Computed values

Calculations on the reaction Ru(tmm)(CO)3 → Ru(tmm)(CO)2* + CO* (Ru(tmm)(CO)3 = tricarbonyl(trimethylenemethane)ruthenium) at a full inhibitor layer of 1-hexyne (bound by BuCCH → C6H9* + ½ H2; 5.6 per nm²) on bare TiN(100) (1.78 nm² cell) with r²SCAN+rVV10 (remark: a spectator ligand has slipped on or left its metal; an unconfirmed saddle; the inhibitors move aside, over an unknown barrier) yield a reacting Ru-C distance at the transition state of 2.80 Å and a reacting C-Ti distance at the transition state of 3.33 Å.

Calculations on the reaction Ru(tmm)(CO)3 → Ru(tmm)(CO)2* + CO* (Ru(tmm)(CO)3 = tricarbonyl(trimethylenemethane)ruthenium) at a full inhibitor layer of pyridine (bound by pyridine → pyridine*; 2.5 per nm²) on clean ruthenium (0001) surface (simulation cell cross-section 1.57 nm²) with r²SCAN+rVV10 (remark: the inhibitors move aside, over an unknown barrier) yield a reacting Ru-C distance at the transition state (shorter of two) of 2.49 Å, a reacting Ru-C distance at the transition state (longer of two) of 3.70 Å and a reacting Ru-Ru distance at the transition state of 2.71 Å.